Computed values

Within MACE-MPA-0 (machine-learned potential), RhCd<sub>3</sub>Cu<sub>4</sub> intermetallic (space group I4/mmm) is found to have a compression modulus of 106 GPa.
Sc<sub>6</sub>In<sub>2</sub>CN (space group P4/mmm) was studied in PBEsol, where its compression modulus equals 110 GPa.